transition-state theory on r2SCAN+rVV10 gives the reaction O-H* + Ru(EtCp)2 → O-Ru(EtCp)* + EtCpH (Ru(EtCp)2 = bis(ethylcyclopentadienyl)ruthenium) at a full inhibitor layer of trimethoxy(propyl)silane (bound by Si(nPr)(OMe)3 + H* → SiC5H13O2* + CH4O; 2.5 per nm²), less one molecule per cell, on non-crystalline HfO₂ with 6.7 surface OH groups per square nanometer (supercell area 1.19 nm², p_gas = 10 Pa) (remark: not checked against measurements; a surface atom is drawn up, over an unknown barrier; an unconfirmed saddle; one patch of a glass that a learned potential made; the separated products may be too high; with estimated vibrations) a log10 of the net rate per site in s⁻¹, ignoring competing reactions (150 °C) of -33.4, a log10 of the net rate per site in s⁻¹, ignoring competing reactions (250 °C) of -26.3 and a log10 of the net rate per site in s⁻¹, ignoring competing reactions (350 °C) of -21.5. ωB97M-V/SMD//B3LYP-D4 predicts that the first intermediate in the aqueous cleavage of the Si-Si bond of SiH2-SiH2 in the ring SiH2(SiH2)5 (a cluster model of amorphous silicon) by water (3 further explicit waters, in pure water, associative path; at this point: adduct) has a Si-Si Wiberg bond order (bond to the leaving group) of 0.95, an intrinsic atomic orbital charge on the central Si of 0.53 e, an intrinsic atomic orbital charge on the leaving Si of 0.16 e and a Si-O Wiberg bond order (new bond) of 0.37. LDA predicts that B-doped wurtzite GaN with B on 8.33% of cation sites ((0001) film, 0% epitaxial strain, one Ga₄₄B₄N₄₈ SQS supercell) (remark: not checked against measurements) has a lattice constant a of 3.101 Å and a lattice constant c of 5.059 Å. DD-r2SCAN gives vanadium at the lanthanum position in A-type lanthanum oxide (lowest-energy configuration for each charge state) (remark: the supercell may bias an open shell's anisotropy; not checked against measurements) a slope of the formation energy with tensile biaxial strain in the (001) plane (charge 0) of 174 meV/% and a slope of the formation energy with tensile strain under uniaxial stress along [100] (charge 0) of 34 meV/%. HSE06 predicts that complex of one oxygen vacancy and 2 fluorine atoms near the a-HfO₂/a-InGaZn₄O₇ interface (1.8 angstroms inside the HfO₂ (amorphous) from interface 1) (remark: one site in one model; the defect moves or rebonds away from this site; a lower structure may be missing; not checked against measurements) has a binding energy (positive if bound) relative to 2 separate atoms of interstitial F 4.1 Å into the amorphous HfO2 (Fermi level at the VBM of amorphous InGaZn4O7) of -5.80 eV, a binding energy (positive if bound) relative to 2 separate atoms of interstitial F 4.1 Å into the amorphous HfO2 (Fermi level at mid-gap of amorphous InGaZn4O7) of -0.85 eV and a binding energy (positive if bound) relative to 2 separate atoms of interstitial F 4.1 Å into the amorphous HfO2 (Fermi level at the CBM of amorphous InGaZn4O7) of 0.19 eV. rev-vdW-DF2//r2SCAN+rVV10 predicts that the reaction Al(Me2amd)* + 2 F* → Al vacancy + AlF2(Me2amd)(g) (Me2amd = N,N'-dimethylacetamidinate) at a top Al atom (originally bonded to 3 O and 3 F) on fluorinated α-phase Al₂O₃(0001) with 15.3 F per square nanometre (1.37 nm^2 surface supercell) (remark: not checked against measurements) has a desorption energy of the etch product of 1.76 eV. r2SCAN gives an In atom (bonded to 6 O; 2.65 Å from the defect) at interstitial H (charge +1; as a hydroxyl; nearest metals In at 2.6 Å, In at 2.7 Å, Ga at 2.9 Å, In at 3.0 Å and Ga at 3.1 Å) in amorphous In-Ga-Zn-O (In:Ga:Zn = 3:1:2) (remark: not checked against measurements; a learned potential made the glass; without the cell's charged background, about 0.2 eV higher per unit of positive charge; with the core hole its sign may differ) an initial-state In 1s binding-energy shift (relative to its element's mean in the defect-free film) of -0.39 eV and an initial-state In 1s binding-energy shift (relative to the same atom without the defect) of 0.12 eV. r2SCAN ΔSCF predicts that an O atom (neighbours Zn at 1.98 Å (which has 5 O), In at 2.02 Å (5 O), In at 2.15 Å (6 O); 3.02 Å from the defect) at an O vacancy (charge 0; the missing O was bonded to 2 In and 1 Ga; nearest metals Ga at 1.6 Å, In at 1.9 Å, In at 2.6 Å, Zn at 2.7 Å and Zn at 2.9 Å) in amorphous In-Ga-Zn-O (In:Ga:Zn = 2:1:1) (remark: not checked against measurements; a learned potential made the glass) has a core-level O 1s binding-energy shift (relative to its element's mean in the defect-free film) of -0.41 eV. r2SCAN+rVV10 predicts that AlMe2Cl adsorbed on a free monolayer of WSe2 (intact molecule, surface coverage 0.66 nm^-2) (remark: not checked against measurements; counts from the monomer, though the vapour can be largely dimers) has an adsorption energy (negative if bound) of -0.57 eV. PBE0-D3(BJ)/SMD//B3LYP-D4 predicts that the aqueous oxidation of the Si-Si bond of Si(SiH3)2(OH)-SiH3 (a cluster model of silicon) by H2O2 with HCl (3 further explicit waters, etchant at 1 mol/L, its parts already together, multistep oxidation) (remark: this method missed its lab check) has a Gibbs energy of the reactant complex relative to the separated reactants (25 °C) of 15.0 kJ/mol, a Gibbs energy of the first transition state relative to the separated reactants (Si-O forms and H transfer, 25 °C) of 100.4 kJ/mol, a Gibbs energy of the intermediate relative to the separated reactants (adduct, 25 °C) of 93.2 kJ/mol, a Gibbs energy of the second transition state relative to the separated reactants (Si-O forms, Si-Si breaks, O-O breaks and 2 H transfers, 25 °C) of 102.9 kJ/mol and a Gibbs energy of the product complex relative to the separated reactants (25 °C) of -488.9 kJ/mol. r2SCAN+rVV10 predicts that the reaction O-SiH(NMe2)2* → O-SiH2(NMe2)* + MeN=CH2 (β-hydride elimination; following O-H* + SiH(NMe2)3 → O-SiH(NMe2)2* + HNMe2; the grafted Si is bonded to one O of the surface) on hydroxylated (101) surface of α-cristobalite SiO₂, 4.9 OH nm⁻², all single silanols (periodic surface cell, 1.63 nm²) has a length of the new Si-H bond in the product of 1.49 Å. HSE06 (relaxed in HSE06) gives amorphous indium gallium oxide (1:1 In:Ga) with one O replaced by N (O site with initial bond lengths O–Ga = 1.89, 1.92, 2.20 Å and O–In = 2.16 Å) (remark: a learned potential made the glass; not checked against measurements, and a related check on crystals missed; one site in one model; includes a lasting rearrangement of the glass) an effective correlation energy U of -0.36 eV. PBEsol on HSE06 geometries gives the model's 23 Hf atoms bonded to six O in the amorphous HfO2 in a stack of amorphous HfO₂/amorphous SiO₂ heterostructure (remark: atoms' shifts narrowly missed their lab check; one small model of the interface; the frozen core made Hf's shifts 21% too large in test molecules) a mean initial-state Hf 4f binding-energy shift (relative to the mean line inside the amorphous HfO2) of 0.00 eV, a lowest initial-state Hf 4f binding-energy shift (relative to the mean line inside the amorphous HfO2) of -0.38 eV and a highest initial-state Hf 4f binding-energy shift (relative to the mean line inside the amorphous HfO2) of 0.68 eV. r2SCAN with HSE06 band edges gives Pᵢ in anatase titanium dioxide (No. 141) (growth conditions chosen to minimise the dopant's formation energy, P chemical potential 0 eV referenced to the element) (remark: a lower state may be missing; an unsure finite-size correction; not checked against measurements) a formation energy with Fermi level at valence band top (charge +5) of -15.02 eV and a formation energy with Fermi level in mid gap of -5.94 eV. DD-PBE0 on r2SCAN+rVV10 geometries predicts that perovskite (SrTiO₃)_4 containing 1 Ti-site Nb and 1 O-site N (relaxed to zero stress, lowest-energy configuration sampled, SG P4) (remark: not checked against measurements) has a theoretical band gap of 3.10 eV. RPBE//rev-vdW-DF2 predicts that the step Al(CH₃)(ad) + H(ad) → CH₄(ad) + Al(ad) on the Rh (211) facet has an activation barrier from the separately adsorbed reactants of 1.22 eV. PBE0-D3(BJ)//ωB97X-D3(BJ) gives the gas-phase dissociative ionization e⁻ + SeH(NMe2) → SeH + NMe2⁺ + 2 e⁻ (remark: not checked against measurements; a ground state's spin is unsure; the ion is taken intact, though it has a lower isomer) a thermochemical threshold energy at 0 K of 10.63 eV. PBE0-D3(BJ)//ωB97X-D3(BJ) gives the gas-phase dissociation SnH3(NHMe) → SnH3 + NHMe (remark: not checked against measurements) a bond dissociation energy at 0 K of 2.67 eV. PBE0-D3(BJ)/SMD//B3LYP-D4 predicts that the aqueous cleavage of the Si-Si bond of SiF3-SiH3 (a cluster model of silicon) by water (3 further explicit waters, in pure water, associative path) (remark: this method missed its lab check) has a Gibbs energy barrier at 25 °C (largest rise from the reactants or any minimum reached first) of 96.1 kJ/mol and a log10 of the Eyring rate per bond in s⁻¹ (25 °C, in pure water) of -4.0. r2SCAN+rVV10 gives wurtzite AlN in which Mg replaces 18.8% of the cations and 6.25% of the N sites are left vacant for charge compensation (0 GPa, Al₃₉Mg₉N₄₅ quasirandom supercell, single configuration) (remark: the same calculation in HSE06 missed its lab check) a theoretical band gap (counting any defect levels) of 1.32 eV. LAK on r2SCAN geometries gives an O atom (bonded to 1 In and 3 Zn; 3.30 Å from the defect) at an O vacancy holding one H (charge +1; as H on metal; the missing O was bonded to 1 In and 3 Zn; nearest metals Zn at 1.9 Å, Zn at 2.0 Å, In at 2.0 Å, Zn at 2.8 Å and Zn at 3.3 Å) in InGaZnO₄ in the amorphous state (remark: such values missed their lab check; a learned potential made the glass; includes a lasting rearrangement of the glass; the sign means little, as η is near 1) a quadrupole coupling C_Q of ¹⁷O of 2.25 MHz. HSE06 on r2SCAN geometries gives a Ga atom (neighbours O at 1.86, 1.92 and 1.93 Å; nearest metal Zn at 2.87 Å; 1.84 Å from the defect) with the most spin in its sphere at an O vacancy holding one H (charge 0; as H on metal; the missing O was bonded to 2 Ga and 2 Zn; nearest metals Ga at 1.8 Å, Ga at 1.8 Å, Zn at 2.3 Å, Zn at 2.3 Å and Zn at 3.5 Å) in amorphous Ga-Zn-O with Ga:Zn = 1:1 (remark: a learned potential made the glass; this form is never the stable one in HSE06) a net s spin on the atom (in its PAW sphere) of 0.156 electrons, a net p spin on the atom (in its PAW sphere) of 0.101 electrons and a net d spin on the atom (in its PAW sphere) of 0.011 electrons. r2SCAN-D4/SMD//B3LYP-D4 predicts that Si-C cleavage by OH⁻(aq) in SiF₃-CH(SiH₃)₂ (cluster model for SiC or SiCO) (explicit solvation by 3 further H2O, 1 mol dm⁻³ etchant, by an associative mechanism) (remark: this method missed its lab check; in ωB97M-V/SMD it lies below a neighboring minimum, so is no barrier from that side) has a Gibbs energy of the third transition state relative to the separated reactants (4 H transfers, 25 °C) of 25.2 kJ/mol. r2SCAN+rVV10 gives one Ar atom in amorphous Nb2O5 (at one cell's lowest site, centred 2.72 Å from the nearest atom of the undisturbed glass, closest contact Ar to O 2.87 Å, at rest) (remark: a learned potential made the glass) a harmonic wavenumber of the guest with the glass held still (highest mode) of 160 cm-1, a harmonic wavenumber of the guest with the glass held still (2nd highest mode) of 130 cm-1 and a harmonic wavenumber of the guest with the glass held still (3rd highest mode) of 90 cm-1.